When ordered WAl0.75In0.25O4 [P-1] is calculated with CHGNet 0.3.0 (machine-learned potential), the transverse elastic wave velocity in the polycrystal is 2.875 km/s and the Debye temperature ΘD from the average sound velocity is 429.6 K. We ran r²SCAN on a vanadium-for-Zn substitution in chalcopyrite zinc tin arsenide (1 of 8 replaced) and found that its ΔE_sub is 0.9 eV.